Calculated properties

monoclinic Rb4K2Fe2O5 in Cm, monoclinic, neutral vacancy on the oxygen sublattice (site 3 of 3), simulation box of 26 atoms
functional: SOGGA
net spin moment of the cell: 1.993 μB
largest spin moment on one atom: 3.244 μB

rhombohedral Nb2CSe2 in R-3m, rhombohedral
functional: r2SCAN+D3(BJ)
density of states within about 0.2 eV of the Fermi level: 0.209 states/eV per atom

Mg2LaPd2 in I4/mmm, (100) surface, 10.3 Å film
functional: hybrid DFT (HSE06)
remark: doubtful: it includes the strain energy of another functional's geometry
surface energy: 0.97 J/m²

V4AgTe8 in F-43m, (001) surface, 16.3 Å film
functional: DFT-PBEsol
density of states within about 0.2 eV of the Fermi level: 0.544 states/eV per atom
spin polarisation near the Fermi level: 30.24 %
largest spin moment on one atom: 1.663 μB

TaMo3S4Se4, 2D form
functional: hybrid DFT (HSE06)
remark: doubtful
work function: 5.65 eV

hexagonal Ru5Ir(10-10) in P-62m, hexagonal, film 8.1 angstroms in thickness
functional: DFT-PBEsol
density of states within about 0.2 eV of the Fermi level: 1.455 states/eV per atom

alpha-LiGaO2 in R-3m, rhombohedral
functional: DFT-PBEsol
static permittivity: 16.0
lab value: LiGaO2 (Pna21): static permittivity 8.5 (for longitudinal-wave transducer element)

monoclinic V2CdBr6 in C2/m, monoclinic, 2D form, 1-layer
functional: HSE06+D3
remark: not the ground state
mean distance to the nearest neighbour: 2.666 Å
height between the outermost atoms: 3.090 Å
lattice constant a: 3.877 Å
lattice constant b: 20.24 Å